First-principles data

## cadmium selenide (CdSe) in P42/mnm, (001) facet, 6.5-Å-thick slab
r²SCAN results
calculated E_g^dir: 1.796 eV
experimental value: bulk CdSe (hexagonal, P63mc): band gap = 1.74 eV

## L12 NbRu3, point defect Mn(Nb), 1/8 substitution
LDA results
density of electronic states g(E) within roughly 0.4 eV on either side of the Fermi level: 1.102 states/eV per atom
spin polarization ratio near the Fermi energy: 0.32 %
maximum spin magnetic moment on a single atom: 0.304 μ_B

## Mg2ZnS2Se in Cmc21, (110) facet, 12.0-Å-thick slab
r²SCAN results
ionization potential: 6.66 eV

## ordered Sn0.25Ge0.5Si0.25S2 in P-4
PBEsol results
density: 3.161 g/cm³
nearest-neighbor distance averaged over all atoms: 2.208 Å
a-axis length: 5.592 Å
c-axis length: 9.213 Å
mean S–neighbor distance (2 nearest neighbors): 2.258 Å

## MnCoSi2 in C2/m
BEEF-vdW results
density of electronic states g(E) within roughly 0.4 eV on either side of the Fermi level: 0.398 states/eV per atom

## ZrSiP2 in P1
PBEsol results
density of electronic states g(E) within roughly 0.4 eV on either side of the Fermi level: 0.080 states/eV per atom

## manganese(II) nitride (Mn3N2) in P4/mmm, point defect C(N), 1/16 substitution
r²SCAN results
a-axis length: 2.953 Å
c-axis length: 12.09 Å
doped-site bond distance d_avg, averaged over the 6 nearest neighbours: 2.056 Å
change in average atomic volume: -0.348 %

## Au6Cu3Ga2 in P-1, (100) facet, 4.6-Å-thick slab
r²SCAN results
γ_surf: 0.99 J m-2

## PtAuCuIn in I-4m2
PET-OMat-S (machine-learned potential) results
ΔE_f: -0.22 eV atom⁻¹

## VSnS3Te in P3m1, point defect S(i)^0, supercell size: 24 atoms, reference: pure elements
rVV10 results
defect formation energy: 1.62 eV

## Zr2MoAu in P4/mmm, (110) facet, 9.6-Å-thick slab
optB88-vdW results
remark: doubtful: it includes the strain energy of another functional's geometry
γ_surf: 1.89 J m-2

## ordered In0.5Ga0.5As in I-42m
r²SCAN results
a-axis length: 5.887 Å
c-axis length: 23.55 Å